Simulation summary

According to r²SCAN+rVV10, SrThS3 in Pnma has an electron density of states mass of 1.2 m_e, an effective density of conduction states at 300 K of 3.1e+19 per cm³, a distance to the next conduction band of 0.11 eV, a hole mass of 1.1 m_e, a hole density of states mass of 1.1 m_e and an effective density of valence states at 300 K of 2.8e+19 per cm³.

According to r²SCAN+rVV10, K₂NaInAs₂ in Ibam has an electron density of states mass of 0.15 m_e, an effective density of conduction states at 300 K of 1.5e+18 per cm³, a distance to the next conduction band of 0.61 eV, a hole mass of 1.2 m_e, a hole density of states mass of 2.7 m_e and an effective density of valence states at 300 K of 1.1e+20 per cm³.

According to r²SCAN, Ba₂IrTaO₆ in Fm3̄m has an electron density of states mass of 4.1 m_e, an effective density of conduction states at 300 K of 2.1e+20 per cm³, a distance to the next conduction band of 0.00 eV, a hole mass of 2.0 m_e, a hole density of states mass of 11 m_e and an effective density of valence states at 300 K of 9.3e+20 per cm³.

According to r²SCAN+rVV10, SrCa₄Te₅ in I4/mmm has an electron density of states mass of 0.85 m_e, an effective density of conduction states at 300 K of 2e+19 per cm³, a distance to the next conduction band of 0.08 eV, a hole mass of 0.62 m_e, a hole density of states mass of 1.1 m_e and an effective density of valence states at 300 K of 2.8e+19 per cm³.

At the r²SCAN+rVV10 level, CuCd₂GaTe₄ in I4̄2m shows an electron density of states mass of 0.087 m_e, an effective density of conduction states at 300 K of 6.5e+17 per cm³, a distance to the next conduction band of 1.38 eV, a hole mass of 0.62 m_e, a hole density of states mass of 1.5 m_e and an effective density of valence states at 300 K of 4.8e+19 per cm³.

According to r²SCAN+rVV10, C₄N₅S₃Cl₃ in P2₁/m has an electron density of states mass of 5.6 m_e, an effective density of conduction states at 300 K of 3.3e+20 per cm³, a distance to the next conduction band of 0.13 eV, a hole mass of 1.9 m_e, a hole density of states mass of 2.3 m_e and an effective density of valence states at 300 K of 8.5e+19 per cm³.

According to r²SCAN+rVV10, GeAtBr in P3m1 has an electron density of states mass of 0.30 m_e, an effective density of conduction states at 300 K of 4.1e+18 per cm³, a distance to the next conduction band of 0.91 eV, a hole mass of 1.2 m_e, a hole density of states mass of 5.2 m_e and an effective density of valence states at 300 K of 2.9e+20 per cm³.

At the r²SCAN level, Cd₂Sn₃O₈ in C2/m shows an electron density of states mass of 0.25 m_e, an effective density of conduction states at 300 K of 3e+18 per cm³, a distance to the next conduction band of 4.27 eV, a hole mass of 2.5 m_e, a hole density of states mass of 5.7 m_e and an effective density of valence states at 300 K of 3.4e+20 per cm³.

At the r²SCAN level, Eu6NpO12 in R-3 shows an electron density of states mass of 7.5 m_e, an effective density of conduction states at 300 K of 5.1e+20 per cm³, a distance to the next conduction band of its spin of 0.00 eV, a distance to the conduction bottom of the other spin of 1.62 eV, a hole mass of 7.4 m_e and a hole density of states mass of 9.3 m_e.

At the r²SCAN+rVV10 level, C12H36AlCl3O6S6 in R-3 shows an electron density of states mass of 7.0 m_e, an effective density of conduction states at 300 K of 4.6e+20 per cm³, a distance to the next conduction band of 0.47 eV, a hole mass of 20 m_e, a hole density of states mass of 19 m_e and an effective density of valence states at 300 K of 2e+21 per cm³.

According to r²SCAN, NaAg(CO₃)₂ in R3̄ has an electron density of states mass of 12 m_e, an effective density of conduction states at 300 K of 1e+21 per cm³, a distance to the next conduction band of its spin of 0.00 eV, a distance to the conduction bottom of the other spin of 4.90 eV, a hole mass of 4.2 m_e and a hole density of states mass of 9.6 m_e.

According to r²SCAN, cristobalite-type BAsO4 in I-4 has an electron density of states mass of 0.66 m_e, an effective density of conduction states at 300 K of 1.3e+19 per cm³, a distance to the next conduction band of 2.98 eV, a hole mass of 3.1 m_e, a hole density of states mass of 8.8 m_e and an effective density of valence states at 300 K of 6.6e+20 per cm³.

According to r²SCAN+rVV10, Tl₂BaTe₂ in R3̄m has an electron density of states mass of 1.7 m_e, an effective density of conduction states at 300 K of 5.8e+19 per cm³, a distance to the next conduction band of 0.68 eV, a hole mass of 0.35 m_e, a hole density of states mass of 0.35 m_e and an effective density of valence states at 300 K of 5.2e+18 per cm³.

At the r²SCAN+rVV10 level, C₁₂H₈Br₂O₄S₂ in C2/c shows an electron density of states mass of 7.8 m_e, an effective density of conduction states at 300 K of 5.5e+20 per cm³, a distance to the next conduction band of 0.00 eV, a hole mass of 1.6 m_e, a hole density of states mass of 2.1 m_e and an effective density of valence states at 300 K of 7.9e+19 per cm³.

At the r²SCAN+rVV10 level, C₁₂H₉ClFNO₃ in P1̄ shows an electron density of states mass of 3.5 m_e, an effective density of conduction states at 300 K of 1.6e+20 per cm³, a distance to the next conduction band of 0.41 eV, a hole mass of 15 m_e, a hole density of states mass of 13 m_e and an effective density of valence states at 300 K of 1.2e+21 per cm³.

According to r²SCAN, langasite-type La₃Zn₃SbSi₂O₁₄ has an electron density of states mass of 0.56 m_e, an effective density of conduction states at 300 K of 1.1e+19 per cm³, a distance to the next conduction band of 0.89 eV, a hole mass of 4.7 m_e, a hole density of states mass of 7.2 m_e and an effective density of valence states at 300 K of 4.9e+20 per cm³.

According to r²SCAN, Rb₂SeOF₄ in Cmcm has an electron density of states mass of 7.3 m_e, an effective density of conduction states at 300 K of 5e+20 per cm³, a distance to the next conduction band of 0.00 eV, a hole mass of 17 m_e, a hole density of states mass of 21 m_e and an effective density of valence states at 300 K of 2.4e+21 per cm³.

According to r²SCAN+U, Li₃Mn₄PaO₁₂ in Im3̄ has an electron density of states mass of 1.8 m_e, an effective density of conduction states at 300 K of 6.2e+19 per cm³, a distance to the next conduction band of its spin of 0.00 eV, a distance to the conduction bottom of the other spin of 0.61 eV, a hole mass of 4.9 m_e and a hole density of states mass of 11 m_e.

According to r²SCAN, La2AmO5 in C2/c has an electron density of states mass of 10 m_e, an effective density of conduction states at 300 K of 8.2e+20 per cm³, a distance to the next conduction band of its spin of 0.10 eV, a distance to the conduction bottom of the other spin of 1.64 eV, a hole mass of 11 m_e and a hole density of states mass of 10 m_e.

According to r²SCAN+U, Na₂Tl₂CoF₆ in C2/m has an electron density of states mass of 1.2 m_e, an effective density of conduction states at 300 K of 3.5e+19 per cm³, a distance to the next conduction band of its spin of 1.38 eV, a distance to the conduction bottom of the other spin of 0.02 eV, a hole mass of 3.8 m_e and a hole density of states mass of 1.9 m_e.

According to r²SCAN, Na₂MgNpS₄ in P2/m has an electron density of states mass of 7.9 m_e, an effective density of conduction states at 300 K of 5.6e+20 per cm³, a distance to the next conduction band of its spin of 0.00 eV, a hole mass of 3.0 m_e, a hole density of states mass of 3.3 m_e and an effective density of valence states at 300 K of 1.5e+20 per cm³.

At the r²SCAN+U+rVV10 level, Ti₂ICl₅ in Amm2 shows an electron density of states mass of 14 m_e, an effective density of conduction states at 300 K of 1.3e+21 per cm³, a distance to the next conduction band of its spin of 0.00 eV, a hole mass of 2.2 m_e, a hole density of states mass of 4.9 m_e and an effective density of valence states at 300 K of 2.7e+20 per cm³.

According to r²SCAN+rVV10, Cs₂Ag₂SeS in P2₁/m has an electron density of states mass of 0.99 m_e, an effective density of conduction states at 300 K of 2.5e+19 per cm³, a distance to the next conduction band of 0.20 eV, a hole mass of 2.9 m_e, a hole density of states mass of 3.1 m_e and an effective density of valence states at 300 K of 1.4e+20 per cm³.

According to r²SCAN+rVV10, C₉H₁₄BrN in P2₁ has an electron density of states mass of 2.9 m_e, an effective density of conduction states at 300 K of 1.2e+20 per cm³, a distance to the next conduction band of 0.32 eV, a hole mass of 2.7 m_e, a hole density of states mass of 7.9 m_e and an effective density of valence states at 300 K of 5.6e+20 per cm³.